DFT results

| Crystal | Case | Method | Remark | (+3/+2) charge transition level above the a-In2O3 VBM [eV] |
|---|---|---|---|---|
| an O vacancy with 2 N in place of 2 O beside it near the interface of amorphous HfO2 on amorphous In2O3 | 1.0 Å into the amorphous HfO2 from interface 1 | TASK | one site in one model; a metastable level in HSE06; involves a charge at which two N have bonded as N2 or its anion; the defect moves or rebonds away from this site; includes a wider rearrangement of the stack; the same calculation in HSE06 missed its lab check | 1.43 |